According to PBEsol, a (110) slab of tetragonal CsBr₂ [#139] (film thickness 3.4 Å) has an electron affinity of 3.16 eV.
At the PBEsol level, a neutral Bi vacancy (site 1 of 2) in RbKSn2Bi2 [P3m1] (24-atom cell, from the pure elements) (remark: doubtful) shows a formation energy of 1.60 eV.
At the rVV10 level, a (100) slab of tetragonal Mg₃ZnO₄ [#129] (film thickness 7.5 Å) shows an electron affinity of 3.65 eV.
At the r²SCAN level, a (110) slab of tetragonal ReGaSi [#129] (film thickness 11.2 Å) shows a surface formation energy of 2.14 J m-2.
According to r²SCAN, v_V× in hexagonal VNiP [#189] (27-atom supercell, referenced to the pure elements) has a formation energy of 1.06 eV.
At the PBEsol level, a (001) slab of orthorhombic Cu₃ZnAl₂ [#74] (film thickness 18.8 Å) (remark: doubtful) shows an E_vac − E_F of 4.74 eV.
At the r2SCAN+D3(BJ) level, a two-dimensional structure of rhombohedral TiSnPtS₆ [#146] (layer count 3) shows an effective mass of electrons of 0.99 m_0.
According to PBEsol, a (112̄0) slab of trigonal Ag₂Cu₇ [#162] (film thickness 6.8 Å) has a surface formation energy of 1.53 J m-2.
According to r²SCAN, V_O× in orthorhombic ZnO (zinc monoxide) [#61] (32-atom supercell, Zn-rich conditions) has a formation energy of 0.89 eV.
According to r²SCAN, orthorhombic Zr₃VO [#63] has a calculated energy gap of 0.00 eV.
According to PBEsol, tetragonal Ti₄Co₅Ag [#123] has a ΔH_f of -0.29 eV atom⁻¹.
According to r²SCAN, trigonal FeCo₂Ni [#156] has a density of states within about 0.4 eV of the Fermi energy of 0.795 states/eV per atom, a spin polarization around the Fermi energy of -67.33 % and a highest spin magnetic moment among all atomic sites of 2.755 μ_B.
At the MACE-MPA-0 (machine-learned potential) level, cubic Ta₆CrGa [#200] shows a Voigt–Reuss–Hill shear modulus of 64.98 GPa, a VRH-averaged elastic modulus E of 168.9 GPa, a single-crystal elastic constant C11 of 244.1 GPa, a single-crystal elastic constant C12 of 88.61 GPa, a single-crystal elastic constant C44 of 57.63 GPa and a frequency of the highest optical mode at Γ in the computed cell of 124.8 cm-1.
At the HSE12s level, orthorhombic BaZnIn₄ [#63] shows a calculated energy gap of 0.00 eV.
According to PBEsol, V_Ce× in tetragonal CeMo₂CSi₂ [#123] (24 atoms per supercell) has a density of states within about 0.4 eV of the Fermi energy of 0.886 states/eV per atom.
At the PBEsol level, a neutral Sn-on-Hf antisite (6-fold site) in Hf3SnN2 [P63/mmc] (36-atom cell, from the pure elements) shows a formation energy of 6.66 eV.
At the HSE06 level, Bi_Te (site 1 of 3) in monoclinic Cd₇S₃SeTe₃ [#8] (site fraction 1/9) shows a calculated occupied-unoccupied gap of 0.000 eV.
At the r²SCAN level, Ta_Ti in a sheet of TiPtSe₄ (site fraction 1/6) shows a unit cell dimension a of 3.622 angstrom, a unit cell dimension b of 6.038 angstrom, a thickness excluding van der Waals radii of 3.397 angstrom, a ⟨d⟩ from the doped site to its 6 NNs of 2.588 angstrom and a change in the in-plane area per atom of 0.203 %.
According to HSE06, rhombohedral MgCo₄Ga₃ [#166] has a density of states within about 0.2 eV of the Fermi energy of 0.179 states/eV per atom.
According to optB88-vdW, BaPbCl4 [P4/mmm] (remark: without LO-TO splitting) has a highest optical phonon frequency at Γ of 203 cm-1.
At the PET-MAD-S 1.6 (machine-learned potential) level, YPd2Bi [P4/mmm] shows a cell volume per atom of 21.2 Å³/atom.
According to r²SCAN, the (11-20) surface of Co4NiCu [P3m1] (6.1 Å film) has a density of states within about 0.2 eV of the Fermi energy of 0.771 states/eV per atom, a spin polarization around the Fermi energy of -59.53 % and a highest spin magnetic moment among all atomic sites of 2.129 μ_B.
According to HSE06, Hg_Al (site 2 of 6) in monoclinic YInAl₆N₈ [#6] (site fraction 1/12) has a total magnetization of the cell of 1 μ_B and a highest spin magnetic moment among all atomic sites of 0.377 μ_B.
According to HSE06, Al_In in WZ indium monophosphide (site fraction 1/24) (remark: doubtful: it includes the strain energy of another functional's geometry) has a substitution energy of -0.70 eV.